{"formula": "amorphous-phase Ga₂O₃", "case": "Ga atom (bonded to 4 O at 1.80 to 1.92 Å), quenched sample no. 5, free of defects", "xc": "r2SCAN with semicore states", "remark": "such values missed their lab check; a learned potential made the glass", "C_Q(⁷¹Ga) [MHz]": 29.8}
{"formula": "amorphous In-Ga oxide (In:Ga = 1:5)", "case": "Ga atom (bonded to 4 O; 2.40 Å from the defect) at interstitial H (charge +1; as a hydroxyl; nearest metals Ga at 2.4 Å, Ga at 2.5 Å, In at 2.5 Å, Ga at 2.7 Å and Ga at 3.3 Å)", "xc": "DFT-r2SCAN", "remark": "such values missed their lab check; a learned potential made the glass", "C_Q(⁷¹Ga) [MHz]": 17.1, "EFG tensor asymmetry": 0.14}
{"formula": "amorphous In-Ga oxide (In:Ga = 1:2)", "case": "Ga atom (bonded to 4 O at 1.79 to 1.89 Å), defect-free, quenched sample 7", "xc": "r2SCAN with semicore states", "remark": "such values missed their lab check; a learned potential made the glass", "C_Q(⁷¹Ga) [MHz]": -16.4}
{"formula": "amorphous In-Ga-Zn oxide (In:Ga:Zn = 1:4:1)", "case": "Ga atom (bonded to 4 O; 3.20 Å from the defect) at an O vacancy holding one H (charge +1; as H on metal; the missing O was bonded to 1 In and 2 Ga; nearest metals Ga at 2.1 Å, In at 2.5 Å, Ga at 2.6 Å, Ga at 3.2 Å and Ga at 3.4 Å)", "xc": "DFT-r2SCAN", "remark": "such values missed their lab check; a learned potential made the glass", "C_Q(⁷¹Ga) [MHz]": -10.4, "EFG tensor asymmetry": 0.87}
{"formula": "amorphous 2:3:1 indium-gallium-zinc oxide", "case": "Ga atom (bonded to 4 O; 2.56 Å from the defect) at an O vacancy holding two H (charge 0; as two H on metals; the missing O was bonded to 2 In and 2 Ga; nearest metals Ga at 2.2 Å, In at 2.3 Å, In at 2.4 Å, Ga at 2.5 Å and In at 3.4 Å)", "xc": "DFT-r2SCAN", "remark": "such values missed their lab check; a learned potential made the glass", "C_Q(⁷¹Ga) [MHz]": -34.6, "EFG tensor asymmetry": 0.18}
{"formula": "amorphous 1:2:1 indium-gallium-zinc oxide", "case": "Ga atom (bonded to 5 O; to 4 O without the defect; 2.64 Å from the defect) at interstitial H (charge -1; as a hydroxyl; nearest metals Zn at 2.5 Å, Ga at 2.5 Å, Ga at 2.6 Å, Zn at 2.9 Å and Ga at 3.1 Å)", "xc": "LAK on r2SCAN geometries", "remark": "such values missed their lab check; a learned potential made the glass; it may ionize in a larger cell; metals trap two of the electrons, and in HSE06 such forms are almost never as stable as charge +1; includes a lasting rearrangement of the glass", "C_Q(⁷¹Ga) [MHz]": 8.0}
{"formula": "amorphous Ga-Zn oxide (Ga:Zn = 1:1)", "case": "Ga atom (bonded to 4 O at 1.83 to 1.89 Å), defect-free, quenched sample 6", "xc": "LAK on r2SCAN geometries", "remark": "such values missed their lab check; a learned potential made the glass", "C_Q(⁷¹Ga) [MHz]": 18.7}
{"formula": "gallium zinc oxide (amorphous, 5 Ga per 1 Zn)", "case": "Ga atom (bonded to 4 O; 3.67 Å from the defect) at interstitial H (charge +1; as a hydroxyl; nearest metals Ga at 2.4 Å, Zn at 2.5 Å, Zn at 2.5 Å, Ga at 2.6 Å and Ga at 2.8 Å)", "xc": "DFT-r2SCAN", "remark": "such values missed their lab check; a learned potential made the glass", "C_Q(⁷¹Ga) [MHz]": -19.8, "EFG tensor asymmetry": 0.56}